DFT results

r²SCAN predicts that Re on Zr's site in HfZrO4 in P21 (an ordered alloy) (remark: the spin is unsure) has a Re local moment for q = -2 (PAW sphere) of 0.93 μ_B.